DFT results

Formula & Symmetry & System & experimental value & Method & Result \\
\hline
AgAuSb(110) slab & F-43m, No. 216 & 9.1 Å film & - & optB86b-vdW & computed band gap 0.00 eV \\
PtRh8 & I4/mmm, No. 139 & - & - & r²SCAN & density of states within about 0.2 eV of the Fermi level 1.354 states/eV per atom \\
MnGaGe & P4/nmm & - & ordered moment = 1.66 μB (Cu2Sb type, for Mn, M(I) site) & PBEsol & density of states within about 0.4 eV of the Fermi level 0.588 states/eV per atom; spin polarisation near the Fermi level -40.82 %; largest spin moment on one atom 1.749 μB \\
BiSnAg4 & F-43m, No. 216 & neutral silver monovacancy, 24-atom cell & - & r²SCAN+SOC & density of states within about 0.4 eV of the Fermi level 0.356 states/eV per atom \\